[r²SCAN+SOC] Ca₂In in #62, r2SCAN-relaxed structure, b < a < c: specific Sharvin conductance, (001) plane = 0.126 ×10¹⁵ S/m², specific Sharvin conductance, (100) plane = 0.184 ×10¹⁵ S/m², specific Sharvin conductance, (010) plane = 0.185 ×10¹⁵ S/m², specific Sharvin conductance, (110) plane = 0.180 ×10¹⁵ S/m², specific Sharvin conductance, (101) plane = 0.163 ×10¹⁵ S/m², specific Sharvin conductance, (011) plane = 0.172 ×10¹⁵ S/m²
[DFT (PBEsol)] CaGaN in #129, geometry optimized at the r²SCAN level: specific Sharvin conductance, (001) plane = 0.153 ×10¹⁵ S/m², specific Sharvin conductance, (100) plane = 0.345 ×10¹⁵ S/m², specific Sharvin conductance, (110) plane = 0.358 ×10¹⁵ S/m², specific Sharvin conductance, (101) plane = 0.315 ×10¹⁵ S/m², specific Sharvin conductance, (111) plane = 0.344 ×10¹⁵ S/m²
[DFT (PBEsol)] Y2CuGe6 in Amm2, r2SCAN structure, axes b < a < c: specific Sharvin conductance, (001) plane = 0.231 ×10¹⁵ S/m², specific Sharvin conductance, (100) plane = 0.349 ×10¹⁵ S/m², specific Sharvin conductance, (010) plane = 0.360 ×10¹⁵ S/m², specific Sharvin conductance, (110) plane = 0.324 ×10¹⁵ S/m², specific Sharvin conductance, (101) plane = 0.346 ×10¹⁵ S/m², specific Sharvin conductance, (011) plane = 0.356 ×10¹⁵ S/m²
[HSE06 hybrid DFT] NbIr in #51 (remark: not checked against measurements; the lattice has imaginary phonons at 295 K in one or more functionals): specific Sharvin conductance, (001) plane = 0.773 ×10¹⁵ S/m², specific Sharvin conductance, (100) plane = 0.661 ×10¹⁵ S/m², specific Sharvin conductance, (010) plane = 0.941 ×10¹⁵ S/m², specific Sharvin conductance, (110) plane = 0.950 ×10¹⁵ S/m², specific Sharvin conductance, (101) plane = 0.782 ×10¹⁵ S/m², specific Sharvin conductance, (011) plane = 0.972 ×10¹⁵ S/m²
[r²SCAN (VASP)] Ir (remark: not checked against measurements): specific Sharvin conductance, (001) plane = 2.01 ×10¹⁵ S/m², specific Sharvin conductance, (110) plane = 2.00 ×10¹⁵ S/m², specific Sharvin conductance, (111) plane = 1.89 ×10¹⁵ S/m², orientation-averaged ballistic conductance per unit area = 2.00 ×10¹⁵ S/m²
[DFT (PBEsol)] SrNiSn₃ in #107, geometry optimized at the r²SCAN level: specific Sharvin conductance, (001) plane = 0.324 ×10¹⁵ S/m², specific Sharvin conductance, (100) plane = 0.412 ×10¹⁵ S/m², specific Sharvin conductance, (110) plane = 0.407 ×10¹⁵ S/m², specific Sharvin conductance, (101) plane = 0.409 ×10¹⁵ S/m², specific Sharvin conductance, (111) plane = 0.407 ×10¹⁵ S/m²
[DFT (PBEsol)] Pd5ZnSe in P4/mmm, r2SCAN structure: specific Sharvin conductance, (001) plane = 0.292 ×10¹⁵ S/m², specific Sharvin conductance, (100) plane = 0.209 ×10¹⁵ S/m², specific Sharvin conductance, (110) plane = 0.209 ×10¹⁵ S/m², specific Sharvin conductance, (101) plane = 0.233 ×10¹⁵ S/m², specific Sharvin conductance, (111) plane = 0.220 ×10¹⁵ S/m²
[DFT (PBEsol)] Zr₂Rh in #140, geometry optimized at the r²SCAN level (remark: the lattice has imaginary phonons at 295 K in one or more functionals): specific Sharvin conductance, (001) plane = 0.631 ×10¹⁵ S/m², specific Sharvin conductance, (100) plane = 0.692 ×10¹⁵ S/m², specific Sharvin conductance, (110) plane = 0.690 ×10¹⁵ S/m², specific Sharvin conductance, (101) plane = 0.691 ×10¹⁵ S/m², specific Sharvin conductance, (111) plane = 0.704 ×10¹⁵ S/m²
[LAK] YAlGe in Cmcm, r2SCAN structure, axes a < c < b: specific Sharvin conductance, (001) plane = 0.338 ×10¹⁵ S/m², specific Sharvin conductance, (100) plane = 0.459 ×10¹⁵ S/m², specific Sharvin conductance, (010) plane = 0.273 ×10¹⁵ S/m², specific Sharvin conductance, (110) plane = 0.439 ×10¹⁵ S/m², specific Sharvin conductance, (101) plane = 0.411 ×10¹⁵ S/m², specific Sharvin conductance, (011) plane = 0.331 ×10¹⁵ S/m²
[r²SCAN+SOC] LuNiAl₄ in #63, r²SCAN meta-GGA geometry, axes labelled b, c, a from longest to shortest: specific Sharvin conductance, (001) plane = 0.492 ×10¹⁵ S/m², specific Sharvin conductance, (100) plane = 0.550 ×10¹⁵ S/m², specific Sharvin conductance, (010) plane = 0.284 ×10¹⁵ S/m², specific Sharvin conductance, (110) plane = 0.537 ×10¹⁵ S/m², specific Sharvin conductance, (101) plane = 0.545 ×10¹⁵ S/m², specific Sharvin conductance, (011) plane = 0.461 ×10¹⁵ S/m²
[r2SCAN meta-GGA] SrHgPb in #186, geometry optimized at the r²SCAN level: specific Sharvin conductance, (0001) plane = 0.0776 ×10¹⁵ S/m², specific Sharvin conductance, (101̄0) plane = 0.0888 ×10¹⁵ S/m², specific Sharvin conductance, (112̄0) plane = 0.0884 ×10¹⁵ S/m², specific Sharvin conductance, (101̄1) plane = 0.0866 ×10¹⁵ S/m²
[r2SCAN meta-GGA] SrZn2Ge2 in I4/mmm, r2SCAN structure: specific Sharvin conductance, (001) plane = 0.205 ×10¹⁵ S/m², specific Sharvin conductance, (100) plane = 0.266 ×10¹⁵ S/m², specific Sharvin conductance, (110) plane = 0.259 ×10¹⁵ S/m², specific Sharvin conductance, (101) plane = 0.262 ×10¹⁵ S/m², specific Sharvin conductance, (111) plane = 0.257 ×10¹⁵ S/m²
[DFT (PBEsol)] LaIrSi-type BaPtAs, geometry optimized at the r²SCAN level (remark: without dispersion, so weakly bound layers or chains may lie too far apart): specific Sharvin conductance, (001) plane = 0.112 ×10¹⁵ S/m², specific Sharvin conductance, (110) plane = 0.112 ×10¹⁵ S/m², specific Sharvin conductance, (111) plane = 0.112 ×10¹⁵ S/m²
[TASK] B19 MoIr in #51 (remark: not checked against measurements): specific Sharvin conductance, (111) plane = 1.15 ×10¹⁵ S/m², orientation-averaged ballistic conductance per unit area = 1.11 ×10¹⁵ S/m²
[HSE06 hybrid DFT] Ni₂NbAl in #225, geometry optimized at the r²SCAN level (remark: the lattice has imaginary phonons at 295 K in one or more functionals): specific Sharvin conductance, (001) plane = 0.516 ×10¹⁵ S/m², specific Sharvin conductance, (110) plane = 0.546 ×10¹⁵ S/m², specific Sharvin conductance, (111) plane = 0.569 ×10¹⁵ S/m²
[HSE06 hybrid DFT] KSn₂ in #194, geometry optimized at the r²SCAN level: specific Sharvin conductance, (0001) plane = 0.374 ×10¹⁵ S/m², specific Sharvin conductance, (101̄0) plane = 0.424 ×10¹⁵ S/m², specific Sharvin conductance, (112̄0) plane = 0.446 ×10¹⁵ S/m², specific Sharvin conductance, (101̄1) plane = 0.447 ×10¹⁵ S/m²
[HSE06 hybrid DFT] YPd₂Si in #62, r2SCAN-optimized geometry, lattice parameters a > b > c: specific Sharvin conductance, (001) plane = 0.162 ×10¹⁵ S/m², specific Sharvin conductance, (100) plane = 0.219 ×10¹⁵ S/m², specific Sharvin conductance, (010) plane = 0.325 ×10¹⁵ S/m², specific Sharvin conductance, (110) plane = 0.269 ×10¹⁵ S/m², specific Sharvin conductance, (101) plane = 0.198 ×10¹⁵ S/m², specific Sharvin conductance, (011) plane = 0.239 ×10¹⁵ S/m²
[r²SCAN+SOC] Ta in #229, geometry optimized at the r²SCAN level: specific Sharvin conductance, (001) plane = 1.76 ×10¹⁵ S/m², specific Sharvin conductance, (110) plane = 1.70 ×10¹⁵ S/m², specific Sharvin conductance, (111) plane = 1.70 ×10¹⁵ S/m²
[DFT (PBEsol)] Nb₃B₄ in #71, crystal structure from r²SCAN, cell edges a, b, c in order of increasing length: specific Sharvin conductance, (111) plane = 0.739 ×10¹⁵ S/m²
[HSE06 hybrid DFT] LuAu₃ in #59, r²SCAN meta-GGA geometry, axes labelled b, c, a from longest to shortest: specific Sharvin conductance, (001) plane = 0.408 ×10¹⁵ S/m², specific Sharvin conductance, (100) plane = 0.568 ×10¹⁵ S/m², specific Sharvin conductance, (010) plane = 0.596 ×10¹⁵ S/m², specific Sharvin conductance, (110) plane = 0.564 ×10¹⁵ S/m², specific Sharvin conductance, (101) plane = 0.521 ×10¹⁵ S/m², specific Sharvin conductance, (011) plane = 0.532 ×10¹⁵ S/m²
[LAK] CaPt2Ge2 in P4/nmm (remark: not checked against measurements; the lattice has imaginary phonons at 295 K in one or more functionals): specific Sharvin conductance, (001) plane = 0.169 ×10¹⁵ S/m², specific Sharvin conductance, (100) plane = 0.664 ×10¹⁵ S/m², specific Sharvin conductance, (110) plane = 0.665 ×10¹⁵ S/m², specific Sharvin conductance, (101) plane = 0.617 ×10¹⁵ S/m², specific Sharvin conductance, (111) plane = 0.639 ×10¹⁵ S/m², orientation-averaged ballistic conductance per unit area = 0.537 ×10¹⁵ S/m²
[RPBE] AuIn2 in Fm-3m (remark: not checked against measurements): specific Sharvin conductance, (001) plane = 0.597 ×10¹⁵ S/m², specific Sharvin conductance, (110) plane = 0.623 ×10¹⁵ S/m², specific Sharvin conductance, (111) plane = 0.643 ×10¹⁵ S/m², orientation-averaged ballistic conductance per unit area = 0.622 ×10¹⁵ S/m²
[DFT (PBEsol)] L21 Ni₂ZnGe, geometry optimized at the r²SCAN level: specific Sharvin conductance, (001) plane = 1.06 ×10¹⁵ S/m², specific Sharvin conductance, (110) plane = 1.04 ×10¹⁵ S/m², specific Sharvin conductance, (111) plane = 1.05 ×10¹⁵ S/m²
[HSE06 hybrid DFT] ε-Au₃In, r²SCAN meta-GGA geometry, axes labelled b, c, a from longest to shortest: specific Sharvin conductance, (111) plane = 0.804 ×10¹⁵ S/m²
[r2SCAN meta-GGA] MgAg₂Zn in #225 (remark: not checked against measurements): specific Sharvin conductance, (001) plane = 0.851 ×10¹⁵ S/m², specific Sharvin conductance, (110) plane = 0.834 ×10¹⁵ S/m², specific Sharvin conductance, (111) plane = 0.872 ×10¹⁵ S/m², orientation-averaged ballistic conductance per unit area = 0.851 ×10¹⁵ S/m²
[DFT (PBEsol)] LaTe₂ in #28, r2SCAN-relaxed structure, b < a < c (remark: without dispersion, so weakly bound layers or chains may lie too far apart): specific Sharvin conductance, (001) plane = 0.0135 ×10¹⁵ S/m², specific Sharvin conductance, (100) plane = 0.0820 ×10¹⁵ S/m², specific Sharvin conductance, (010) plane = 0.0601 ×10¹⁵ S/m², specific Sharvin conductance, (110) plane = 0.0577 ×10¹⁵ S/m², specific Sharvin conductance, (101) plane = 0.0607 ×10¹⁵ S/m², specific Sharvin conductance, (011) plane = 0.0547 ×10¹⁵ S/m²
[LAK] Ta₂Se₈I in #97, geometry optimized at the r²SCAN level (remark: without dispersion, so weakly bound layers or chains may lie too far apart): specific Sharvin conductance, (001) plane = 0.126 ×10¹⁵ S/m², specific Sharvin conductance, (100) plane = 0.0101 ×10¹⁵ S/m², specific Sharvin conductance, (110) plane = 0.0113 ×10¹⁵ S/m², specific Sharvin conductance, (101) plane = 0.0756 ×10¹⁵ S/m², specific Sharvin conductance, (111) plane = 0.0591 ×10¹⁵ S/m²
[r²SCAN+SOC] NaSn₂As₂ in #166, geometry optimized at the r²SCAN level (remark: without dispersion, so weakly bound layers or chains may lie too far apart): specific Sharvin conductance, (0001) plane = 0.157 ×10¹⁵ S/m², specific Sharvin conductance, (101̄0) plane = 0.235 ×10¹⁵ S/m², specific Sharvin conductance, (112̄0) plane = 0.239 ×10¹⁵ S/m², specific Sharvin conductance, (101̄1) plane = 0.232 ×10¹⁵ S/m²
[TASK] Cu in Fm-3m (remark: not checked against measurements): specific Sharvin conductance, (001) plane = 1.10 ×10¹⁵ S/m², specific Sharvin conductance, (110) plane = 1.17 ×10¹⁵ S/m², specific Sharvin conductance, (111) plane = 1.12 ×10¹⁵ S/m², orientation-averaged ballistic conductance per unit area = 1.14 ×10¹⁵ S/m²
[r²SCAN+SOC] BaPt4Ge12 in Im-3, r2SCAN structure: specific Sharvin conductance, (001) plane = 0.342 ×10¹⁵ S/m², specific Sharvin conductance, (110) plane = 0.344 ×10¹⁵ S/m², specific Sharvin conductance, (111) plane = 0.345 ×10¹⁵ S/m²
[r²SCAN+SOC] β-SrSi₂, geometry optimized at the r²SCAN level: specific Sharvin conductance, (001) plane = 0.225 ×10¹⁵ S/m², specific Sharvin conductance, (100) plane = 0.314 ×10¹⁵ S/m², specific Sharvin conductance, (110) plane = 0.349 ×10¹⁵ S/m², specific Sharvin conductance, (101) plane = 0.309 ×10¹⁵ S/m², specific Sharvin conductance, (111) plane = 0.345 ×10¹⁵ S/m²
[HSE06 hybrid DFT] LuNiC₂ in #38 (remark: not checked against measurements; the lattice has imaginary phonons at 295 K in one or more functionals): specific Sharvin conductance, (111) plane = 0.429 ×10¹⁵ S/m², orientation-averaged ballistic conductance per unit area = 0.346 ×10¹⁵ S/m²